Calculated properties

AMSET without the carriers' screening of phonons (r²SCAN's bands fitted to HSE06's, with spin-orbit coupling) predicts that Cu2SiS3 (space group Cmc21) has an AMSET hole drift mobility at T = 600 K of 30 cm²/Vs, an AMSET power factor S²σ at optimal hole doping at 600 K of 14.3 μW/(cm K²), an AMSET thermopower at 600 K for 10¹⁹ cm⁻³ hole doping of 417 μV/K, a ZT_max (p-type, T = 600 K, κph assumed) of 0.60, an AMSET hole mobility along the second-best axis at 600 K of 29 cm²/Vs and a 1/τ_POP (holes, pure crystal, 600 K) of 59.0 per ps. r²SCAN+rVV10 predicts that Ag2GeTeS2 (space group Cmc21) has a cell volume per atom of 25 Å³/atom.